AgSnBi (R3̄m) was studied in HSE06 hybrid DFT, where its calculated band gap Eg equals 0.00 eV.

Within r²SCAN+U+rVV10, Fr2MnBr6 (Fm-3m) is found to have a VB1–VB2 splitting in the spin channel of the VBM of 0.00 eV.

Ba₄In₂N (I4₁/amd) was studied in r2SCAN meta-GGA, where its minimum Ba–N interatomic distance equals 2.61 Å and its In–In nearest-neighbor distance equals 3.50 Å.

Within HSE06 hybrid DFT, RbHTeOF4 (C2/c) is found to have a calculated band gap Eg of 6.60 eV.